Calculations on a neutral Au vacancy defect (4-fold site) in tetragonal lanthanum gold germanide LaAu2Ge2 (space group P4/nmm) (pure-element reservoirs, 30-atom supercell) with DFT (PBEsol) yield a formation enthalpy of 1.19 eV.
Calculations on orthorhombic hafnium tantalum germanide HfTa3Ge2 (space group Fmm2) with r2SCAN meta-GGA yield a lattice parameter a of 5.232 angstrom, a b-axis lattice constant of 8.939 angstrom, a c of 8.850 angstrom, a ρ of 13.90 g cm⁻³, a mean distance to the closest neighbouring atom of 2.673 angstrom and an average distance from Ge to its 10 nearest neighbors of 2.687 angstrom.
Calculations on orthorhombic Mo-Ir-Rh compound Mo2IrRh (space group Pmm2) with vdW-DF-C09 yield a DOS near E_F (about ±0.4 eV) of 0.768 states/eV per atom.
Calculations on a thin (11-20)-oriented layer of Co-Cu-Al compound CoCu2Al (~8 Å thick, outermost Al replaced by In) with HSE06 hybrid DFT yield a DOS near E_F (about ±0.2 eV) of 0.206 states/eV per atom, a spin polarisation near the Fermi level of -7.95 % and a max. atomic spin moment m_s of 2.004 μB.
Calculations on Hg substituting for Al (next to 2 Al and 6 Cu) in monoclinic Ca-Cu-Al compound Ca2Cu7Al3 (space group P2/m) (substitution level 1/6) with HSE06 hybrid DFT yield a DOS near E_F (about ±0.4 eV) of 0.353 states/eV per atom.
With r2SCAN meta-GGA, we obtain for monoclinic Pb6S2TeSe3 (space group Cm) a K_0 of 43 GPa.
Calculations on tetragonal Ti-W-Ru compound Ti5WRu4 (space group P4/mmm) with PET-OMAD-S (machine-learned potential) yield a lowest optical-branch frequency at the BZ center (negative for an imaginary mode) of 59.54 cm^-1.
With r2SCAN meta-GGA, we obtain for the (010) surface of Ga3AlAs2Sb2 (space group Cm) (4.2 Å film) an EA of 3.66 eV.
With HSE06+D3(BJ), we obtain for As substituting for Te in 1T-silicon ditelluride (space group P-3m1) (substitution level 1/36) (remark: doubtful) a DOS near E_F (about ±0.4 eV) of 0.286 states/eV per atom.
Calculations on trigonal scandium tantalum niobium carbide ScTa11Nb20C16 (space group P3m1) with r2SCAN meta-GGA yield a DOS near E_F (about ±0.4 eV) of 0.381 states/eV per atom.
Calculations on hexagonal Pt-Sn compound Pt2Sn3 (space group P63/mmc) with WC yield a DOS near E_F (about ±0.4 eV) of 0.340 states/eV per atom.
Calculations on a neutral Sc interstitial in Sc3Se (space group Pnma) (32-atom cell, Se-rich) with DFT-LDA (remark: doubtful: it includes the strain energy of another functional's geometry) yield a formation enthalpy of 2.69 eV.
With DFT-LDA, we obtain for Ba2Fe2OSe2F2 (space group I4/mmm) a DOS near E_F (about ±0.4 eV) of 0.456 states/eV per atom, a spin polarisation near the Fermi level of -74.10 % and a max. atomic spin moment m_s of 3.451 μB.
With GW (G0W0 from r2SCAN), we obtain for a neutral Ta vacancy in Ta2VO6 (space group C2/m) (36-atom cell) a calculated maximum bandgap in the neighbourhood of the Fermi energy of 1.995 eV and a calculated ε(lowest unoccupied) − ε(highest occupied) of 1.995 eV.
With r2SCAN meta-GGA, we obtain for the (100) surface of LaPdGa2Si (space group Imm2) (4.2 Å film) a DOS near E_F (about ±0.2 eV) of 0.505 states/eV per atom.
With DFT (PBEsol), we obtain for the (010) orthorhombic scandium molybdenum boride ScMoB2 surface (space group Amm2) (t_film = 6.5 Å) a surface formation energy of 3.35 J/m^2.
Calculations on a neutral In-on-Se antisite defect in tetragonal In3SbSe2 (space group I4/mmm) (30 atoms per supercell) with HSE06 hybrid DFT yield a DOS near E_F (about ±0.4 eV) of 0.239 states/eV per atom.
With DFT-LDA, we obtain for the (001) surface of AgNiO2 (space group C2/c) (5.0 Å film) an EA of 5.31 eV.
Calculations on In substituting for Ge in tetragonal cobalt aluminum germanide Co2AlGe (space group P4/mmm) (substitution level 1/8) with HSE06 hybrid DFT yield a spin polarisation near the Fermi level of 0.24 %, a net spin magnetic moment per cell of 13.26 μB and a max. atomic spin moment m_s of 1.072 μB.
With HSE06 hybrid DFT, we obtain for Ti substituting for Ca in CaMg2La (space group Fm-3m) (1 in 8) a DOS near E_F (about ±0.4 eV) of 0.681 states/eV per atom, a spin polarisation near the Fermi level of -0.61 %, a net spin magnetic moment per cell of 1.912 μB and a max. atomic spin moment m_s of 1.839 μB.
Calculations on a thin (010)-oriented layer of Bi2InSbTe6 (thickness: approx. 10 Å, indexing: ordered cell, substitution: V for outermost Sb) with MGGAC yield a max. atomic spin moment m_s of 2.585 μB.
With vdW-DF3-opt2, we obtain for tetragonal Y-Rh-Pd compound Y5RhPd4 (space group P4/mmm) (remark: doubtful: it includes the strain energy of another functional's geometry) an E_f of -0.89 eV atom⁻¹.
Calculations on Ga substituting for Ti in Ti2Ag (space group I4/mmm) (1 in 18) with r2SCAN+SOC yield a DOS near E_F (about ±0.4 eV) of 0.696 states/eV per atom.
With DFT (PBEsol), we obtain for orthorhombic ordered W0.5Mo0.5Ge2 (space group Cmmm) a DOS near E_F (about ±0.2 eV) of 0.264 states/eV per atom.
With HSE06 hybrid DFT, we obtain for H substituting for F in a sheet of ZrP2O6F2 (substitution level 1/6) a calculated maximum bandgap in the neighbourhood of the Fermi energy of 6.116 eV and a calculated ε(lowest unoccupied) − ε(highest occupied) of 6.116 eV.
With DFT (PBEsol), we obtain for tetragonal Ca-Zr-Pd compound Ca3ZrPd4 (space group P4/mmm) an E_f of -0.64 eV atom⁻¹.
With BEEF-vdW, we obtain for C substituting for N (next to 2 Mg and 4 Zr) in tetragonal magnesium zirconium nitride MgZr4N5 (space group I4/m) (substitution level 1/15) a DOS near E_F (about ±0.4 eV) of 0.234 states/eV per atom.
Calculations on the (110) surface of Ta2MoCo (space group P4/mmm) (8.9 Å film) with SG4 (remark: doubtful: it includes the strain energy of another functional's geometry) yield a surface formation energy of 2.76 J/m^2.
Calculations on the (11-20) surface of TaAlN2 (space group P3m1) (4.7 Å film) with HSEsol (remark: doubtful: it includes the strain energy of another functional's geometry) yield a surface formation energy of 1.61 J/m^2.
With sX-LDA, we obtain for Te substituting for I (site 3 of 3) in triclinic W2O3I4 (space group P-1) (substitution level 1/16) (remark: doubtful) a net spin magnetic moment per cell of 1 μB.
With DFT-LDA, we obtain for the (100) tetragonal ordered Rb0.8K0.2I surface (space group I4/mmm) (t_film = 10.2 Å) (remark: doubtful: it includes the strain energy of another functional's geometry) a surface formation energy of 0.22 J/m^2.
With DFT (PBEsol), we obtain for rhombohedral Sn6SiGe7 (space group R3m) an E_f of 0.08 eV atom⁻¹.